Task: estimate the r²SCAN result for an In atom (neighbours O at 2.09, 2.10, 2.20 and 2.25 Å; nearest metal In at 3.17 Å; 2.09 Å from the defect) with the most spin in its sphere at an O vacancy (charge +1; the missing O was bonded to 3 In; nearest metals In at 2.1 Å, In at 2.5 Å, In at 2.6 Å, In at 3.1 Å and In at 3.3 Å) in amorphous oxide of In and Zn in the atomic ratio 5:1 (remark: a learned potential made the glass; it may ionize in a larger cell; this form is never the stable one in HSE06).
Answer: s-projected atomic spin population (PAW sphere) 0.109 electrons, p-orbital spin population in the atom's PAW sphere 0.051 electrons and on-site d spin population (PAW sphere) 0.001 electrons

Q: What does LAK on r²SCAN geometries give for a Ga atom (neighbours O at 1.85, 1.90 and 1.93 Å; H at 1.76 Å; nearest metal Ga at 2.89 Å; 1.75 Å from the defect) at an O vacancy holding one H (charge 0; as H on metal; the missing O was bonded to 3 Ga; nearest metals Ga at 1.7 Å, Ga at 1.8 Å, Ga at 2.1 Å, Ga at 3.4 Å and Ga at 3.4 Å) in glassy Ga<sub>2</sub>O<sub>3</sub> (remark: a learned potential made the glass; this form is never the stable one in HSE06)?
A: The s-projected atomic spin population (PAW sphere) is 0.022 electrons, the p-orbital spin population in the atom's PAW sphere is 0.025 electrons and the on-site d spin population (PAW sphere) is 0.012 electrons.

Q: What does HSE06 on r²SCAN geometries give for a Zn atom (neighbours O at 1.92, 1.95 and 2.02 Å; nearest metal In at 2.84 Å; 1.87 Å from the defect) at an O vacancy (charge +1; the missing O was bonded to 3 In and 1 Zn; nearest metals In at 1.8 Å, Zn at 1.9 Å, In at 2.5 Å, In at 2.6 Å and Ga at 3.5 Å) in amorphous InGaZnO4 (remark: a learned potential made the glass; this form is never the stable one in HSE06)?
A: The s-projected atomic spin population (PAW sphere) is 0.027 electrons, the p-orbital spin population in the atom's PAW sphere is 0.038 electrons and the on-site d spin population (PAW sphere) is 0.021 electrons.

Q: What does HSE06 on r²SCAN geometries give for an In atom (neighbours O at 2.04, 2.14, 2.15, 2.33 and 2.38 Å; nearest metal Ga at 3.22 Å; 4.68 Å from the defect) at interstitial H (charge 0; as H on metal; nearest metals In at 1.9 Å, Ga at 2.5 Å, In at 3.0 Å, Zn at 3.2 Å and In at 3.3 Å) in In-Ga-Zn oxide (amorphous, 2:1:1 metal atomic ratio) (remark: a learned potential made the glass; the structure isn't a minimum in HSE06; this form is never the stable one in HSE06)?
A: The s-projected atomic spin population (PAW sphere) is -0.003 electrons, the p-orbital spin population in the atom's PAW sphere is -0.001 electrons and the on-site d spin population (PAW sphere) is 0.001 electrons.

Q: What does LAK on r²SCAN geometries give for an In atom (neighbours O at 2.10, 2.13, 2.13, 2.16 and 2.27 Å; nearest metal Ga at 3.26 Å; 5.17 Å from the defect) at an O vacancy (charge +1; the missing O was bonded to 1 Ga and 2 Zn; nearest metals Zn at 1.6 Å, Ga at 2.0 Å, Zn at 2.2 Å, Ga at 3.2 Å and In at 3.6 Å) in In-Ga-Zn oxide (amorphous, 1:4:1 metal atomic ratio) (remark: a learned potential made the glass; this form is never the stable one in HSE06)?
A: The s-projected atomic spin population (PAW sphere) is 0.003 electrons, the p-orbital spin population in the atom's PAW sphere is 0.002 electrons and the on-site d spin population (PAW sphere) is 0.001 electrons.

Q: What does LAK on r²SCAN geometries give for an O atom (neighbours Ga at 1.81 Å (which has 4 O), Ga at 1.84 Å (4 O), Zn at 1.97 Å (4 O); 2.55 Å from the defect) at interstitial H (charge 0; as H on metal; nearest metals Zn at 1.7 Å, Ga at 2.8 Å, Ga at 2.8 Å, Zn at 3.0 Å and Zn at 3.1 Å) in In-Ga-Zn oxide (amorphous, 1:3:2 metal atomic ratio) (remark: a learned potential made the glass; the structure isn't a minimum in HSE06; this form is never the stable one in HSE06)?
A: The s-projected atomic spin population (PAW sphere) is 0.006 electrons and the p-orbital spin population in the atom's PAW sphere is 0.048 electrons.

Q: What does LAK on r²SCAN geometries give for an O atom (neighbours Zn at 1.95 Å (which has 4 O), In at 2.10 Å (4 O), In at 2.14 Å (5 O); 2.85 Å from the defect) at an O vacancy (charge +1; the missing O was bonded to 3 In and 1 Zn; nearest metals Zn at 1.8 Å, In at 2.3 Å, In at 2.5 Å, In at 2.8 Å and In at 2.9 Å) in amorphous In-Ga-Zn oxide (In:Ga:Zn = 5:1:6) (remark: a learned potential made the glass; it may ionize in a larger cell; this form is never the stable one in HSE06)?
A: The s-projected atomic spin population (PAW sphere) is 0.007 electrons and the p-orbital spin population in the atom's PAW sphere is 0.063 electrons.

Task: estimate the LAK on r²SCAN geometries result for an O atom (neighbours Ga at 1.82 Å (which has 4 O), Zn at 1.92 Å (2 O), In at 2.07 Å (5 O); 3.2 Å from the defect) at an O vacancy (charge +1; the missing O was bonded to 1 Ga and 3 Zn; nearest metals Zn at 1.7 Å, Zn at 1.7 Å, Zn at 2.5 Å, Ga at 2.8 Å and Zn at 3.1 Å) in In-Ga-Zn oxide (amorphous, 1:3:6 metal atomic ratio) (remark: a learned potential made the glass; this form is never the stable one in HSE06).
Answer: s-projected atomic spin population (PAW sphere) 0.005 electrons and p-orbital spin population in the atom's PAW sphere 0.041 electrons